Simulation summary

1. GaMg₂Ti in P4/mmm, No. 123: MACE-MPA-0 (machine-learned potential) lowest Γ-point phonon frequency excluding acoustic modes (imaginary reported as negative) 132.1 cm^-1